## methylated amorphous SiO2 (a model of SiOCH), with 2.8 Si-CH3 and 1.4 OH per nm², carrying the product of O-H* + Ru(PhEt)(Et-chd) → O-Ru(PhEt)(Et-chd·H)*, H2 adsorbed, 1.45 nm² cell
transition-state theory on rev-vdW-DF2//r2SCAN+rVV10 results
remark: not checked against measurements; one patch of a glass that a learned potential made; the slab may have a lower form
base-10 logarithm of the rate constant for desorption of the intact molecule in s⁻¹ at 150 °C: 12.0
base-10 logarithm of the rate constant for desorption of the intact molecule in s⁻¹ at 250 °C: 12.0
base-10 logarithm of the rate constant for desorption of the intact molecule in s⁻¹ at 350 °C: 11.9
base-10 logarithm of the rate constant for desorption of the intact molecule in s⁻¹ at 450 °C: 11.8

## clean Ru(0001), tetrakis(dimethylamido)hafnium adsorbed on a full inhibitor layer of butylphosphonic acid (bound by BuPO3H2 → PC4H10O3* + ½ H2; 5.7 per nm²), 1.57 nm² cell
transition-state theory on rev-vdW-DF2//r2SCAN+rVV10 results
remark: not checked against measurements; the reference layer relaxed to a lower form; with estimated vibrations
base-10 logarithm of the rate constant for desorption of the intact molecule in s⁻¹ at 150 °C: 12.5

## amorphous Si3N4 with 4.3 F and 4.3 NH per nm², (cyclopentadienyl)tris(dimethylamido)hafnium adsorbed, 1.16 nm² cell
transition-state theory on ωB97M-V//r2SCAN+rVV10 results
remark: not checked against measurements; one patch of a glass that a learned potential made; the adsorbed molecule has a nearly broken bond; the slab has a lower form
base-10 logarithm of the rate constant for desorption of the intact molecule in s⁻¹ at 150 °C: 8.4
base-10 logarithm of the rate constant for desorption of the intact molecule in s⁻¹ at 250 °C: 11.1
base-10 logarithm of the rate constant for desorption of the intact molecule in s⁻¹ at 350 °C: 12.9

## clean W(110), pentakis(dimethylamido)tantalum adsorbed on a full inhibitor layer of (dimethylamino)trimethylsilane (bound by SiMe3(NMe2) → SiC5H14N* + ½ H2; 2.0 per nm²), 1.48 nm² cell
transition-state theory on optB88-vdW//r2SCAN+rVV10 results
remark: not checked against measurements; with estimated vibrations
base-10 logarithm of the rate constant for desorption of the intact molecule in s⁻¹ at 150 °C: 10.8
base-10 logarithm of the rate constant for desorption of the intact molecule in s⁻¹ at 250 °C: 12.5